Formula, Space group, Theory, Plasma energy of the free electrons [eV]
CuMg₃Sc₄, #123, "r2SCAN, from the optical spectrum", 3.67